First-principles data

Y2Ni5Cu5 [Pmmm] was studied in DFT (PBE), where its total magnetic moment per atom equals 0.0 Bohr magnetons per atom.
Within LDA+U, cuprous chromite [C2/m] (uniaxial [001] strain of +2.4%, laterally clamped) is found to have a total magnetic moment per atom of 0.0 Bohr magnetons per atom.
TiCo2Ni [P4/mmm] (+1.6% (100) biaxial strain, out-of-plane dimension fixed) was studied in DFT (LDA), where its total magnetic moment per atom equals 0.4 Bohr magnetons per atom.
Fe2MnNiB2 [Fmm2] was studied in revPBE, where its total magnetic moment per atom equals 1.0 Bohr magnetons per atom.
Ba3LaCrO6 [R-3c] was studied in PBE+U, where its total magnetic moment per atom equals 0.3 Bohr magnetons per atom.
Mn4InAlB4 [Cmmm] (FM state) was studied in AM05, where its total magnetic moment per atom equals 0.0 Bohr magnetons per atom.
Within DFT (PBE), a 2D form of FeBi2Se4 is found to have a total magnetic moment per atom of 0.1 Bohr magnetons per atom.
Within PBE+U, KGeVO4 [Pna21] is found to have a total magnetic moment per atom of 0.3 Bohr magnetons per atom.
Within DFT (PBEsol), MnFeCoPd [Amm2] is found to have a total magnetic moment per atom of 2.2 Bohr magnetons per atom.
half-Heusler MnPdSb was studied in revPBE, where its total magnetic moment per atom equals 1.4 Bohr magnetons per atom. In the lab, it shows a saturation moment per atom of 1.32 μB (C1b).
Fe2PdMn [P3m1] (under biaxial strain of -1% in the (0001) plane) was studied in DFT (r2SCAN) (remark: not the ground state), where its total magnetic moment per atom equals 2.3 Bohr magnetons per atom.
Mn2FePd [P4/mmm] (on the lattice of Mn2FeNi) was studied in DFT (PBEsol), where its total magnetic moment per atom equals 1.8 Bohr magnetons per atom.